DFT results

Mg₂ZrIr₃(1 1 0) surface (space group Cmmm, #65) | DFT (r2SCAN) | specific surface energy: 2.2 J m⁻²